At the PET-MAD-S 1.6 (machine-learned potential) level, galena (PbS) (space group Fm3̄m) shows a polycrystalline longitudinal sound velocity of 3.548 km s⁻¹, an aggregate shear-wave velocity VS of 1.927 km s⁻¹ and a θD from the mean sound velocity of 213.9 K. Measurements on it find a longitudinal speed of sound of 3.77 km/s (galena, mean value for mineral), a transverse speed of sound of 1900 m/s (300 K, ultrasonic pulse-echo) and a Debye temperature of 228 K.